Calculated properties

At the transition-state theory on r²SCAN+rVV10 level, the reaction Ru(EtCp)2 → C14H17Ru* + H* (by C-H scission; Ru(EtCp)2 = bis(ethylcyclopentadienyl)ruthenium) at a full inhibitor layer of butanethiol (bound by BuSH → C4H9* + S* + ½ H2; 2.7 per nm²) on bare tungsten(110) (1.48 nm² cell, gas at 10 Pa) (remark: not checked against measurements; an unconfirmed saddle; assumes that the H is carried off; the inhibitors move aside, over an unknown barrier; with estimated vibrations) shows a log10 of the net rate per site in s⁻¹ at 150 °C, for this reaction in the absence of competing ones of -7.1, a log10 of the net rate per site in s⁻¹ at 250 °C, for this reaction in the absence of competing ones of -6.1 and a log10 of the net rate per site in s⁻¹ at 350 °C, for this reaction in the absence of competing ones of -5.4.

According to transition-state theory on ωB97M-V//r²SCAN+rVV10, the reaction N-H* + MoO2(acac)2 → N-MoO2(acac)* + Hacac (MoO2(acac)2 = bis(acetylacetonato)dioxomolybdenum) at a full inhibitor layer of acetylacetone (enol) (bound by Hacac + NH2* → C5H7O2* + NH3; 3.4 per nm²), less one molecule per cell, on amorphous Si<sub>3</sub>N<sub>4</sub> surface with 4.3 NH<sub>2</sub> nm⁻² and 4.3 NH nm⁻² (1.16 nm² cell, gas at 10 Pa) (remark: not checked against measurements; crowded by its periodic images; its edge-sharing tetrahedra may be unusually reactive; one patch of a glass that a learned potential made; the slab has a lower form; with estimated vibrations) has a log10 of the net rate per site in s⁻¹ at 150 °C, for this reaction in the absence of competing ones of -15.6, a log10 of the net rate per site in s⁻¹ at 250 °C, for this reaction in the absence of competing ones of -13.2 and a log10 of the net rate per site in s⁻¹ at 350 °C, for this reaction in the absence of competing ones of -11.6.

At the transition-state theory on rev-vdW-DF2//r²SCAN+rVV10 level, the reaction Ru(tmm)(CO)3 → Ru(tmm)(CO)2* + CO* (Ru(tmm)(CO)3 = tricarbonyl(trimethylenemethane)ruthenium) at a full inhibitor layer of acetylacetone (enol) (bound by Hacac → C5H7O2* + ½ H2; 3.4 per nm²) on bare TiN(100) slab (1.78 nm² cell, gas at 10 Pa) (remark: not checked against measurements; from a constrained structure, not a true saddle; its electronic state is in doubt; the final products' energy is unknown; with estimated vibrations) shows a log10 of the net rate per site in s⁻¹ at 150 °C, for this reaction in the absence of competing ones of -40.3, a log10 of the net rate per site in s⁻¹ at 250 °C, for this reaction in the absence of competing ones of -33.1 and a log10 of the net rate per site in s⁻¹ at 350 °C, for this reaction in the absence of competing ones of -28.1.

According to transition-state theory on HSE06-D3(BJ)//r²SCAN+rVV10, the reaction O-H* + HfCl4 → O-HfCl3* + HCl at a full inhibitor layer of butylphosphonic acid (bound by BuPO3H2 + OH* → PC4H10O3* + H2O; 4.7 per nm²), less one molecule per cell, on amorphous Ta<sub>2</sub>O<sub>5</sub> with 4.7×10¹⁴ OH/cm² (1.27 nm² cell, gas at 10 Pa) (remark: not checked against measurements; an unconfirmed saddle; one patch of a glass that a learned potential made; the reference layer relaxed to a lower form; the slab has a lower form; with estimated vibrations) has a log10 of the net rate per site in s⁻¹ at 150 °C, for this reaction in the absence of competing ones of -12.4, a log10 of the net rate per site in s⁻¹ at 250 °C, for this reaction in the absence of competing ones of -7.5 and a log10 of the net rate per site in s⁻¹ at 350 °C, for this reaction in the absence of competing ones of -4.3.

At the transition-state theory on rev-vdW-DF2//r²SCAN+rVV10 level, the reaction O-H* + Hf(MeCp)2Me(OMe) → O-Hf(MeCp)2(OMe)* + CH4 (Hf(MeCp)2Me(OMe) = methoxo(methyl)bis(methylcyclopentadienyl)hafnium) at a full inhibitor layer of trimethoxy(propyl)silane (bound by Si(nPr)(OMe)3 + H* → SiC5H13O2* + CH4O; 2.5 per nm²), less one molecule per cell, on amorphous HfO<sub>2</sub> with 6.7×10¹⁴ OH/cm² (1.19 nm² cell, gas at 10 Pa) (remark: not checked against measurements; a spectator ligand has slipped on or left its metal; one patch of a glass that a learned potential made; with estimated vibrations) shows a log10 of the net rate per site in s⁻¹ at 150 °C, for this reaction in the absence of competing ones of -17.4, a log10 of the net rate per site in s⁻¹ at 250 °C, for this reaction in the absence of competing ones of -15.0 and a log10 of the net rate per site in s⁻¹ at 350 °C, for this reaction in the absence of competing ones of -13.4.

At the transition-state theory on r²SCAN+rVV10 level, the reaction Ru(tmm)(CO)3 → Ru(tmm)(CO)2* + CO (Ru(tmm)(CO)3 = tricarbonyl(trimethylenemethane)ruthenium) at a full inhibitor layer of acetic acid (bound by AcOH + OH* → C2H3O2* + H2O; 3.4 per nm²), less one molecule per cell, on amorphous SiO<sub>2</sub> with 4.1×10¹⁴ OH/cm² (1.45 nm² cell, gas at 10 Pa) (remark: not checked against measurements; one patch of a glass that a learned potential made; the slab has a lower form; with estimated vibrations) shows a log10 of the net rate per site in s⁻¹ at 150 °C, for this reaction in the absence of competing ones of -17.0, a log10 of the net rate per site in s⁻¹ at 250 °C, for this reaction in the absence of competing ones of -14.1 and a log10 of the net rate per site in s⁻¹ at 350 °C, for this reaction in the absence of competing ones of -12.1.

According to transition-state theory on optB88-vdW//r²SCAN+rVV10, the reaction W(CO)6 → W(CO)5* + CO at a full inhibitor layer of (dimethylamino)trimethylsilane (bound by SiMe3(NMe2) + H* → SiC3H9* + C2H7N; 2.7 per nm²), less one molecule per cell, on amorphous Al2O3 with 7.2 OH per nm² (1.11 nm² cell, gas at 10 Pa) (remark: not checked against measurements; one patch of a glass that a learned potential made; the slab has a lower form; with estimated vibrations) has a log10 of the net rate per site in s⁻¹ at 150 °C, for this reaction in the absence of competing ones of -8.8, a log10 of the net rate per site in s⁻¹ at 250 °C, for this reaction in the absence of competing ones of -7.4 and a log10 of the net rate per site in s⁻¹ at 350 °C, for this reaction in the absence of competing ones of -6.4.

At the transition-state theory on rev-vdW-DF2//r²SCAN+rVV10 level, the reaction [CH3S]* + HfCp(NMe2)3 → NMe2* + [CH3S]Hf(C5H5)(NMe2)2 (HfCp(NMe2)3 = (cyclopentadienyl)tris(dimethylamido)hafnium) at a full inhibitor layer of methanethiol (bound by MeSH → CH3S* + ½ H2; 6.3 per nm²), less one molecule per cell, on bare ruthenium(0001) (1.57 nm² cell, gas at 10 Pa) (remark: not checked against measurements; an unconfirmed saddle; the separated products may be too high; with estimated vibrations) shows a log10 of the net rate per site in s⁻¹ at 150 °C, for this reaction in the absence of competing ones of -27.0, a log10 of the net rate per site in s⁻¹ at 250 °C, for this reaction in the absence of competing ones of -23.1 and a log10 of the net rate per site in s⁻¹ at 350 °C, for this reaction in the absence of competing ones of -20.5.

According to transition-state theory on optB88-vdW//r²SCAN+rVV10, the reaction Hf(NMe2)4 → C8H23HfN4* + H* (by C-H scission; Hf(NMe2)4 = tetrakis(dimethylamido)hafnium) at a full inhibitor layer of aniline (bound by aniline → C6H6N* + ½ H2; 2.6 per nm²), less one molecule per cell, on bare Mo(110) (1.54 nm² cell, gas at 10 Pa) (remark: not checked against measurements; assumes that the H is carried off; with estimated vibrations) has a log10 of the net rate per site in s⁻¹ at 150 °C, for this reaction in the absence of competing ones of 1.8, a log10 of the net rate per site in s⁻¹ at 250 °C, for this reaction in the absence of competing ones of 0.2 and a log10 of the net rate per site in s⁻¹ at 350 °C, for this reaction in the absence of competing ones of -0.8.

According to transition-state theory on r²SCAN+rVV10, the reaction Si-H* + RuCp2 → Si-Ru(C5H5)* + CpH (RuCp2 = bis(cyclopentadienyl)ruthenium) on hydrogen-terminated 4H-SiC(0001) surface with one H bonded to each topmost Si (0.98 nm² cell, gas at 10 Pa) (remark: this method missed its lab check on sticking probabilities; a higher saddle may lie on the way; on the hexagonally stacked one of this polytype's two terraces) has a log10 of the net rate per site in s⁻¹ at 150 °C, for this reaction in the absence of competing ones of -31.8, a log10 of the net rate per site in s⁻¹ at 250 °C, for this reaction in the absence of competing ones of -25.6, a log10 of the net rate per site in s⁻¹ at 350 °C, for this reaction in the absence of competing ones of -21.3 and a log10 of the net rate per site in s⁻¹ at 450 °C, for this reaction in the absence of competing ones of -18.2.

According to transition-state theory on r²SCAN+rVV10, the reaction Ru(EtCp)2 → Ru(EtCp)* + EtCp* (Ru(EtCp)2 = bis(ethylcyclopentadienyl)ruthenium) on hydroxylated m-ZrO<sub>2</sub>(-111) surface (4.5 bridging OH/nm²) (1.33 nm² cell, gas at 10 Pa) (remark: this method missed its lab check on sticking probabilities; the product can fall back, so it assumes a further step that takes 1 s; the saddle may be that of another motion; with estimated vibrations) has a log10 of the net rate per site in s⁻¹ at 150 °C, for this reaction in the absence of competing ones of -24.6, a log10 of the net rate per site in s⁻¹ at 250 °C, for this reaction in the absence of competing ones of -22.8, a log10 of the net rate per site in s⁻¹ at 350 °C, for this reaction in the absence of competing ones of -21.5 and a log10 of the net rate per site in s⁻¹ at 450 °C, for this reaction in the absence of competing ones of -20.6.

According to transition-state theory on optB88-vdW//r²SCAN+rVV10, the reaction WF6 → WF5* + F* (with one of the surface's OH pulled off it and onto the W in the product's settled form, so that the unit has no bond to the surface) on Cu2O(100) with 5.6 bridging OH per nm² (a model of copper's native oxide) (1.43 nm² cell, gas at 10 Pa) (remark: r2SCAN+rVV10 missed its lab check on sticking probabilities; a lower path may exist; a product has no bond to the surface, and might desorb; the product can fall back, so it assumes a further step that takes 1 s; with estimated vibrations) has a log10 of the net rate per site in s⁻¹ at 150 °C, for this reaction in the absence of competing ones of -5.1, a log10 of the net rate per site in s⁻¹ at 250 °C, for this reaction in the absence of competing ones of -6.6, a log10 of the net rate per site in s⁻¹ at 350 °C, for this reaction in the absence of competing ones of -7.7 and a log10 of the net rate per site in s⁻¹ at 450 °C, for this reaction in the absence of competing ones of -8.5.

According to transition-state theory on optB88-vdW//r²SCAN+rVV10, the reaction Ru(cymene)(chd) → Ru(chd)* + cymene* (Ru(cymene)(chd) = (1,3-cyclohexadiene)(p-cymene)ruthenium) on bare C54-TiSi<sub>2</sub>(001) slab (1.57 nm² cell, gas at 10 Pa) (remark: r2SCAN+rVV10 missed its lab check on sticking probabilities; a by-product's leaving isn't counted; a higher saddle may lie on the way; a lower path may exist; its electronic state is in doubt; other bonds change too; the adsorbed molecule has a nearly broken bond; the product can fall back, so it assumes a further step that takes 1 s; the saddle covers only part of the step; the saddle may be that of another motion; the slab has a lower form; with estimated vibrations) has a log10 of the net rate per site in s⁻¹ at 150 °C, for this reaction in the absence of competing ones of 4.1, a log10 of the net rate per site in s⁻¹ at 250 °C, for this reaction in the absence of competing ones of 4.1, a log10 of the net rate per site in s⁻¹ at 350 °C, for this reaction in the absence of competing ones of 4.1 and a log10 of the net rate per site in s⁻¹ at 450 °C, for this reaction in the absence of competing ones of 4.0.

According to transition-state theory on r²SCAN+rVV10, the reaction Cl* + GeH4 → H* + GeH3Cl on Si(100)-(2×1) with Cl-Si-Si-Cl surface dimers (one Cl per dimer atom) (1.18 nm² cell, gas at 10 Pa) (remark: this method missed its lab check on sticking probabilities) has a log10 of the net rate per site in s⁻¹ at 150 °C, for this reaction in the absence of competing ones of -17.0, a log10 of the net rate per site in s⁻¹ at 250 °C, for this reaction in the absence of competing ones of -13.4, a log10 of the net rate per site in s⁻¹ at 350 °C, for this reaction in the absence of competing ones of -10.9 and a log10 of the net rate per site in s⁻¹ at 450 °C, for this reaction in the absence of competing ones of -9.1.

According to transition-state theory on optB88-vdW//r²SCAN+rVV10, the reaction HfCp2Cl2 → C10H9Cl2Hf* + H* (by C-H scission; HfCp2Cl2 = dichlorobis(cyclopentadienyl)hafnium) on bare platinum(111) (1.07 nm² cell, gas at 10 Pa) (remark: r2SCAN+rVV10 missed its lab check on sticking probabilities; a lower path may exist; a lower, reacted state exists; assumes that the H is carried off; its electronic state is in doubt; with estimated vibrations) has a log10 of the net rate per site in s⁻¹ at 150 °C, for this reaction in the absence of competing ones of 4.1, a log10 of the net rate per site in s⁻¹ at 250 °C, for this reaction in the absence of competing ones of 4.1, a log10 of the net rate per site in s⁻¹ at 350 °C, for this reaction in the absence of competing ones of 3.9 and a log10 of the net rate per site in s⁻¹ at 450 °C, for this reaction in the absence of competing ones of 3.5.